{"compound": "gaseous GeCl4(NHMe2)", "system": "name: tetrachloro(dimethylamine)germanium", "method": "binary-encounter-Bethe (BEB) theory on G0W0 levels//ωB97X-D3(BJ)", "remark": "not checked against measurements", "electron-impact TICS at 12 eV [Å²]": 0.482, "electron-impact TICS at 15 eV [Å²]": 3.51, "electron-impact TICS at 20 eV [Å²]": 9.51, "electron-impact TICS at 30 eV [Å²]": 17.8, "electron-impact TICS at 50 eV [Å²]": 24.4, "electron-impact TICS at 70 eV [Å²]": 25.5}
{"compound": "gaseous SbO2", "system": "name: antimony dioxide", "method": "binary-encounter-Bethe (BEB) theory on G0W0 levels//ωB97X-D3(BJ)", "remark": "not checked against measurements", "electron-impact TICS at 12 eV [Å²]": 0.194, "electron-impact TICS at 15 eV [Å²]": 1.07, "electron-impact TICS at 20 eV [Å²]": 2.68, "electron-impact TICS at 30 eV [Å²]": 4.89, "electron-impact TICS at 50 eV [Å²]": 6.81, "electron-impact TICS at 70 eV [Å²]": 7.31}
{"compound": "gaseous GaMe2(OSiH3)", "system": "name: dimethyl(siloxo)gallium", "method": "binary-encounter-Bethe (BEB) theory on G0W0 levels//ωB97X-D3(BJ)", "remark": "not checked against measurements", "electron-impact TICS at 12 eV [Å²]": 0.369, "electron-impact TICS at 15 eV [Å²]": 1.87, "electron-impact TICS at 20 eV [Å²]": 5.46, "electron-impact TICS at 30 eV [Å²]": 10.4, "electron-impact TICS at 50 eV [Å²]": 14.4, "electron-impact TICS at 70 eV [Å²]": 15.3}
{"compound": "gaseous SiHCl2Br", "system": "name: bromodichlorosilane", "method": "binary-encounter-Bethe (BEB) theory on G0W0 levels//ωB97X-D3(BJ)", "remark": "not checked against measurements", "electron-impact TICS at 12 eV [Å²]": 0.140, "electron-impact TICS at 15 eV [Å²]": 1.84, "electron-impact TICS at 20 eV [Å²]": 5.44, "electron-impact TICS at 30 eV [Å²]": 10.1, "electron-impact TICS at 50 eV [Å²]": 13.5, "electron-impact TICS at 70 eV [Å²]": 13.9}
{"compound": "gaseous SbF2Cl", "system": "name: chlorodifluoroantimony", "method": "binary-encounter-Bethe (BEB) theory on G0W0 levels//ωB97X-D3(BJ)", "remark": "not checked against measurements", "electron-impact TICS at 12 eV [Å²]": 0.0275, "electron-impact TICS at 15 eV [Å²]": 0.730, "electron-impact TICS at 20 eV [Å²]": 2.65, "electron-impact TICS at 30 eV [Å²]": 5.63, "electron-impact TICS at 50 eV [Å²]": 8.30, "electron-impact TICS at 70 eV [Å²]": 9.07}
{"compound": "gaseous ZnMe(CF3)", "system": "name: methyl(trifluoromethyl)zinc", "method": "binary-encounter-Bethe (BEB) theory on G0W0 levels//ωB97X-D3(BJ)", "remark": "not checked against measurements", "electron-impact TICS at 12 eV [Å²]": 0.119, "electron-impact TICS at 15 eV [Å²]": 0.630, "electron-impact TICS at 20 eV [Å²]": 2.41, "electron-impact TICS at 30 eV [Å²]": 5.80, "electron-impact TICS at 50 eV [Å²]": 9.25, "electron-impact TICS at 70 eV [Å²]": 10.6}
{"compound": "gaseous IrF3(OH)", "system": "name: trifluoro(hydroxo)iridium", "method": "binary-encounter-Bethe (BEB) theory on G0W0 levels//ωB97X-D3(BJ)", "remark": "not checked against measurements", "electron-impact TICS at 12 eV [Å²]": 0.0158, "electron-impact TICS at 15 eV [Å²]": 0.448, "electron-impact TICS at 20 eV [Å²]": 2.21, "electron-impact TICS at 30 eV [Å²]": 5.49, "electron-impact TICS at 50 eV [Å²]": 8.79, "electron-impact TICS at 70 eV [Å²]": 10.1}
{"compound": "gaseous SiCl3(NCO)", "system": "name: trichloro(isocyanato)silane", "method": "binary-encounter-Bethe (BEB) theory on G0W0 levels//ωB97X-D3(BJ)", "remark": "not checked against measurements", "electron-impact TICS at 12 eV [Å²]": 0.00774, "electron-impact TICS at 15 eV [Å²]": 1.41, "electron-impact TICS at 20 eV [Å²]": 5.06, "electron-impact TICS at 30 eV [Å²]": 10.5, "electron-impact TICS at 50 eV [Å²]": 15.3, "electron-impact TICS at 70 eV [Å²]": 16.4}
{"compound": "gaseous Si(OH)2(OMe)2", "system": "name: dihydroxydimethoxysilane", "method": "binary-encounter-Bethe (BEB) theory on G0W0 levels//ωB97X-D3(BJ)", "remark": "not checked against measurements", "electron-impact TICS at 12 eV [Å²]": 0.126, "electron-impact TICS at 15 eV [Å²]": 1.27, "electron-impact TICS at 20 eV [Å²]": 4.33, "electron-impact TICS at 30 eV [Å²]": 9.41, "electron-impact TICS at 50 eV [Å²]": 14.2, "electron-impact TICS at 70 eV [Å²]": 15.7}
{"compound": "gaseous SiF3(SH)", "system": "name: trifluoro(sulfanyl)silane", "method": "binary-encounter-Bethe (BEB) theory on G0W0 levels//ωB97X-D3(BJ)", "remark": "not checked against measurements", "electron-impact TICS at 12 eV [Å²]": 0.0945, "electron-impact TICS at 15 eV [Å²]": 0.577, "electron-impact TICS at 20 eV [Å²]": 2.04, "electron-impact TICS at 30 eV [Å²]": 5.01, "electron-impact TICS at 50 eV [Å²]": 7.87, "electron-impact TICS at 70 eV [Å²]": 8.85}
{"compound": "gaseous SOF", "system": "name: fluorooxosulfur", "method": "binary-encounter-Bethe (BEB) theory on G0W0 levels//ωB97X-D3(BJ)", "remark": "not checked against measurements", "electron-impact TICS at 12 eV [Å²]": 0.0972, "electron-impact TICS at 15 eV [Å²]": 0.344, "electron-impact TICS at 20 eV [Å²]": 1.24, "electron-impact TICS at 30 eV [Å²]": 2.96, "electron-impact TICS at 50 eV [Å²]": 4.72, "electron-impact TICS at 70 eV [Å²]": 5.35}
{"compound": "gaseous C2F3", "system": "name: trifluorovinyl radical", "method": "binary-encounter-Bethe (BEB) theory on G0W0 levels//ωB97X-D3(BJ)", "remark": "not checked against measurements", "electron-impact TICS at 12 eV [Å²]": 0.0945, "electron-impact TICS at 15 eV [Å²]": 0.411, "electron-impact TICS at 20 eV [Å²]": 1.17, "electron-impact TICS at 30 eV [Å²]": 3.16, "electron-impact TICS at 50 eV [Å²]": 5.42, "electron-impact TICS at 70 eV [Å²]": 6.36}